First-principles data

CdZn5S4Se2 (P3m1) was studied in hybrid DFT (HSE06), where its formation energy equals -0.89 eV per atom. Within SevenNet-0+D3(BJ) (machine-learned potential), AsSeCl (P21/m) (remark: doubtful: it relaxed to a cell whose proportions differ from the given one's by over 8%) is found to have a formation energy of -0.46 eV per atom. Within DFT-PBEsol, La2CN2O2 (P-3m1) is found to have a formation energy of -2.21 eV per atom. Within hybrid DFT (HSE06), Zn6PbS6Se (R3m) is found to have a formation energy of -0.84 eV per atom. Within DFT-PBEsol, Mg2ZnSTe2 (Imm2) is found to have a formation energy of -0.79 eV per atom. Within DFT-PBEsol, Zr4CdGa (I422) is found to have a formation energy of -0.22 eV per atom. Pd5Sn (C2) was studied in mBEEF, where its formation energy equals -0.38 eV per atom. Ta3AlB8 (P6/mmm) was studied in hybrid DFT (HSE06), where its formation energy equals -0.55 eV per atom. MgZnSSe (P4/mmm) was studied in WC, where its formation energy equals -0.97 eV per atom. Within hybrid DFT (HSE06), CuScSe2 (I-42d) is found to have a formation energy of -1.19 eV per atom. RbSr2O6At (R-3) was studied in hybrid DFT (HSE06), where its formation energy equals -1.66 eV per atom. Within SevenNet-0 (machine-learned potential), Cu2ZnPbS4 (I-42m) is found to have a formation energy of -0.36 eV per atom.